First-principles data

| crystal | space group | system | method | remark | result |
|---|---|---|---|---|---|
| orthorhombic Cs2ZnI3Cl | Immm | - | PBEsol | without LO-TO splitting | highest phonon wavenumber at q = 0 (without LO–TO splitting) 133 1/cm |
| Ba5Ta4O15 | P-3m1 | +2% biaxial strain in the (0001) plane | SOGGA11 | - | calculated minimum vertical band gap 3.316 eV |
| monoclinic ordered AuAlSe1.5Te0.5 | C2 | - | r2SCAN | without LO-TO splitting | highest phonon wavenumber at q = 0 (without LO–TO splitting) 365 1/cm |
| Fr2KInH2F4 | I4/mmm | - | HSE06 | doubtful | hole effective mass mh* harmonically averaged over directions 4.618 m0 |
| rhombohedral CaMgSe2 | R3m | - | GLLB-SC | - | hole effective mass mh* harmonically averaged over directions 0.523 m0 |
| rhombohedral ordered MnS0.4Te0.6 | R3m | - | HSE06 | not the ground state | magnetic moment 2.50 μ_B/atom |
| cubic ZrIrP | F-43m | - | PBEsol | - | VRH Poisson's ratio 0.349; isotropic aggregate VP 5.215 km s⁻¹; transverse sound velocity vt of the polycrystalline aggregate 2.510 km s⁻¹; ΘD (elastic) 321.9 K |
| cubic ordered Hf0.25Ti0.75P | Pm-3m | using the HfZr3P4 cell parameters | HSE06 | - | average DOS within approximately ±0.2 eV of the Fermi level 0.649 states/eV per atom |
| triclinic In5SnBiSb2Te | P1 | - | r²SCAN+D3(BJ)-ATM | - | energy relative to the composition-weighted average of In5SnSb3Te and In5SnBi3Te in their P1 forms 0.965 meV atom⁻¹ |
| orthorhombic Sc6AlN7 | Immm | biaxial ε∥ = -1.6%, (001) plane | PBEsol | - | V/N 10.5 A^3/atom |
| orthorhombic La4Zn4Ge2InSn | Imm2 | - | PBEsol | - | average distance from In to its 3 nearest neighbors 2.528 Å |
| K2Li2TiSe4 | C2/m | - | r2SCAN | without LO-TO splitting | highest phonon wavenumber at q = 0 (without LO–TO splitting) 441 1/cm |
| tetragonal AgHg2BSe4 | I-4 | - | LDA | - | bulk modulus 70 GPa |
| Rb2VI3F | Immm | on the lattice of K2VI3F | PBEsol | - | average DOS within approximately ±0.2 eV of the Fermi level 0.382 states/eV per atom; DOS spin polarization near EF 100 %; largest single-site spin moment (m_max) 2.284 μB |
| CrO | P42/mmc | - | OFR2 | not the ground state | V/N 11.4 A^3/atom |
| orthorhombic CaSiO3 | Cmcm | - | PBEsol | without LO-TO splitting | highest phonon wavenumber at q = 0 (without LO–TO splitting) 778 1/cm |